{"formula": "Al5NP4", "sg": "Imm2", "case": "-0.8% uniaxial strain along [010]", "xc": "PBE+D3", "electron band mass [mₑ]": 0.43}
{"formula": "FePtGeSi", "sg": "P21", "xc": "DFT (PBEsol)", "remark": "doubtful", "ΔE_f [eV/atom]": -0.35}
{"formula": "CrHfN2", "sg": "P-6m2", "xc": "LAK", "remark": "doubtful", "average Fermi velocity [10⁵ m/s]": 2.658}
{"formula": "Al2In2Na3K", "sg": "P-4m2", "case": "+1% uniaxial strain along [110], other dimensions held", "xc": "DFT (PBEsol)", "mean nearest-neighbor separation [Å]": 3.138, "d_min(Al–first shell) [Å]": 3.117, "maximum distance from Al to its first-shell neighbors [Å]": 3.774}
{"formula": "Sn2GeSi", "sg": "P-4m2", "xc": "r2SCAN+rVV10", "Debye temperature from elastic constants [K]": 303.5}
{"formula": "Ga2Al2GeO8", "sg": "C2/m", "xc": "MACE-MPA-0 (machine-learned potential)", "bulk modulus [GPa]": 161}
{"formula": "SrBa3O4", "sg": "Pm-3m", "xc": "DFT (PBE)", "direction-averaged hole mass m_h (harmonic mean) [mₑ]": 0.977}
{"formula": "Ag2P", "sg": "P6/mmm", "xc": "PBE+D3(BJ)", "calculated bandgap [eV]": 0.00}